Computed values

With DFT-r2SCAN, we obtain for a Mn substitutional on Si (MnSi) in orthorhombic titanium disilicide (#63) (most stable of the symmetry-inequivalent sites, chemical-potential limits from the pure elements or the onset of spontaneous vacancies, other compounds neglected) (remark: not checked against measurements) a heat of solution of bulk manganese at the Ti-rich limit of -0.39 eV and a heat of solution of bulk manganese at the Si-rich limit of 0.32 eV.
With PBEsol on rescaled r2SCAN geometries, we obtain for O trapped at a vacancy of Si in MoSi2 (I4/mmm) (O next to 2 Si and 1 Mo, including the vacancy's formation, O taken from H2O with release of H2, removed Si referred to the pure element) (remark: not checked against measurements; vacancy energies converge slowly with the cell's size in this crystal) a solution energy E$_{sol}$ excluding zero-point energy of 4.16 eV and a zero-point-corrected dissolution energy (zero-point term from r²SCAN) of 3.93 eV.
With DFT-r2SCAN, we obtain for Ar trapped at a vacancy of W in WC (P-6m2) (Ar next to 6 C and 7 W, including the vacancy's formation, Ar taken from Ar gas, removed W referred to the pure element) (remark: not checked against measurements) a solution energy E$_{sol}$ excluding zero-point energy of 14.01 eV and a dissolution energy including zero-point vibrational energy of 14.06 eV.
With PBEsol on r2SCAN geometries, we obtain for an extra Ti atom in amorphous LaAlO3 (charge 0, mean over cells' lowest sites) (remark: not checked against measurements; a learned potential made the glass; charge or spin leaves the guest in some cells) an incorporation energy with respect to bulk Ti of 1.92 eV and an incorporation energy relative to an isolated Ti atom of -3.90 eV.
Calculations on one NO molecule in amorphous SiO2 of ordinary density, built by bond switching (at one cell's lowest site, centred 3 Å from the nearest atom of the undisturbed glass, closest contact N to O 2.77 Å) with r2SCAN+rVV10 (remark: not checked against measurements; the glass is a bond-switching model; the search can miss sites where the gas takes an electron or reacts) yield an energy of solution from the gas phase (negative if energetically favourable) of -0.38 eV and a ZPE correction to E$_{sol}$ of 0.03 eV.
With RPBE on r2SCAN geometries, we obtain for an Ag substitutional on Nb (AgNb) in tetragonal Nb$_{4}$N$_{3}$ (#139) (most stable of the symmetry-inequivalent sites, chemical-potential limits from the pure elements or the onset of spontaneous vacancies, other compounds neglected) (remark: not checked against measurements) a heat of solution of bulk silver at the Nb-rich limit of 3.20 eV and a heat of solution of bulk silver at the N-rich limit of 1.83 eV.
With PBEsol on r2SCAN geometries, we obtain for La on Au's site in AuAl2 (Fm-3m) (remark: not checked against measurements) a La impurity formation energy, referenced to bulk La and bulk Au of 3.56 eV.
With RPBE on r2SCAN geometries, we obtain for Bi on W's site in W (Im-3m) (remark: not checked against measurements) an E$_{sol}$(Bi) vs. bulk Bi of 3.88 eV.